Calculated properties

crystal; method; remark; surface reaction energy ΔE, each adsorbate in its own cell [eV]
the reaction Co(CH2CHCH)(CO)3* → Co(CO)3* + CH2CHCH* on Al/Co-terminated CoAl(110); rev-vdW-DF2; "this method puts whole depositions too far uphill; the program warned about an electronic state"; -0.07